First-principles data

PBEsol run on cubic PtS₂ [Fd-3m], neutral Pt-site vacancy, S-rich case, periodic cell with 24 atoms (remark: doubtful: the cell, or its vacuum, may be too small for this result) finished: energy of formation = 2.7 eV
LDA run on Cs2PtF4Cl2 [I4/mmm], (100) surface, 3.5 Å film finished: theoretical energy band gap = 2.2 eV
rev-vdW-DF2 run on trigonal ordered Zr₀.₂₅Ti₀.₇₅Se₂ [P-3m1] finished: formation energy per atom = -1.2 eV/atom
TASK run on Ti3Te4, (110) film, about 7 Å thick, with S for the outermost Te finished: total magnetic moment per atom = 0.6 μ_B/atom